Simulation summary

Q: What does r2SCAN give for an O atom (bonded to 2 In and 1 Ga; 3.79 Å from the defect) at interstitial H (charge -1; as a hydroxyl; nearest metals Zn at 2.6 Å, In at 2.7 Å, In at 2.7 Å, In at 2.7 Å and In at 2.9 Å) in amorphous InGaZnO4 cooled from the melt at 270 K/ps (remark: such values missed their lab check; a learned potential made the glass; it may ionize in a larger cell; metals trap two of the electrons, and in HSE06 such forms are almost never as stable as charge +1)?
A: The ¹⁷O QCC (C_Q) is 4.55 MHz and the ηQ is 0.28.

Task: estimate the transition-state theory on HSE06-D3(BJ)//r²SCAN+rVV10 result for the reaction O-[C4H12NSi]* + HfCl4 → O-HfCl3* + [C4H12NSi]Cl at a full inhibitor layer of bis(dimethylamino)dimethylsilane (bound by SiMe2(NMe2)2 + H* → SiC4H12N* + C2H7N; 0.7 per nm²) on methyl-terminated amorphous SiO2 with residual OH (2.8 Si-CH3 and 1.4 OH per nm²), a model of SiOCH (in-plane cell area 1.45 nm², pressure of the gas 10 Pa) (remark: not checked against measurements; one patch of a glass that a learned potential made; the slab may have a lower form; with estimated vibrations).
Answer: log10 of the surface reaction rate constant relative to the adsorbed state, k in s⁻¹, T = 250 °C -5.9